Simulation summary

Crystal & Case & Functional & Remark & Result \\
\hline
gas-phase dissociative electron attachment e⁻ + ZrCp(NMe2)2 → Zr(NMe2)2⁻ + Cp & - & ωB97M-V//ωB97X-D3(BJ) & not checked against measurements & thermochemical reaction threshold ΔE(0 K) 4.14 eV \\
CsCl-type TlLa & r2SCAN structure & LAK & - & ballistic-limit conductance per cross-sectional area, current crossing the (001) plane 0.286 ×10¹⁵ S/m²; ballistic-limit conductance per cross-sectional area, current crossing the (110) plane 0.293 ×10¹⁵ S/m²; ballistic-limit conductance per cross-sectional area, current crossing the (111) plane 0.283 ×10¹⁵ S/m² \\
Si(100)-(2×1) surface with every surface dimer terminated by one H per atom & etch step (*Si)2(*SiH)SiF + HF(g) + HF(g) → (*Si)2SiF2 + *SiH2 + HF(g) (HF breaking the Si-Si dimer bond, with a second HF as the proton's relay), 1.18 nm² cell & RPBE//r2SCAN+rVV10 & not checked against measurements; other bonds change too & reaction energy from the separated reactants to the adsorbed products, before desorption 0.79 eV \\
aluminum nitride & $\mathrm{La_{Al}}$, neutral, 1e20 defects/cm³ & PBEsol (partly with r2SCAN force constants) + T-matrix and Boltzmann transport & the same calculation in r2SCAN missed its lab check; from a small supercell, whose images affect the defect strongly & mean phonon-defect scattering rate τ⁻¹ at 2 THz from the force-constant perturbation V$_{K}$ alone 2.5 ns⁻¹; mean phonon-defect scattering rate τ⁻¹ at 3 THz from the force-constant perturbation V$_{K}$ alone 23 ns⁻¹; mean phonon-defect scattering rate τ⁻¹ at 4 THz from the force-constant perturbation V$_{K}$ alone 200 ns⁻¹; mean phonon-defect scattering rate τ⁻¹ at 6 THz from the force-constant perturbation V$_{K}$ alone 140 ns⁻¹; mean phonon-defect scattering rate τ⁻¹ at 8 THz from the force-constant perturbation V$_{K}$ alone 110 ns⁻¹; mean phonon-defect scattering rate τ⁻¹ at 12 THz from the force-constant perturbation V$_{K}$ alone 38 ns⁻¹ \\